Calculated properties

PBEsol predicts that Ge randomly substituted for Al in ScAl$_3$ [Pm$\bar{3}$m] (5.8 per 100 lattice sites, or 8% of the Al sites) has a density of states at the Fermi level of 0.37 states/(eV atom). LDA on PBEsol geometries predicts that a random distribution of aluminum vacancies in AlSc$_2$ [P6$_3$/mmc] (5.9 per 100 lattice sites, or 18% of the Al sites) (remark: many defects may have changed form on relaxing) has a density of states at the Fermi level of 1.3 states/(eV atom). LDA on PBEsol geometries gives W randomly substituted for Ir in AlIr [Pm$\bar{3}$m] (2.8 per 100 lattice sites, or 6% of the Ir sites) a density of states at the Fermi level of 0.18 states/(eV atom). PBEsol on rescaled r²SCAN geometries gives an unsupported nanowire of diameter 0.94 nm with its axis along [100], made of ZrAl$_3$ [I4/mmm] (D023 structure, 16 atoms per repeat, as Al12Zr4) (remark: its moments gain little, and may vanish with more k-points) a density of states at the Fermi level of 1.07 states/(eV atom).